Simulation summary

Sr2CaAlO4F (Ima2) by DD-r²SCANH with spin-orbit coupling -> minimum direct energy gap less the fundamental gap with the dielectric-dependent hybrid DD-r²SCANH 0.42 eV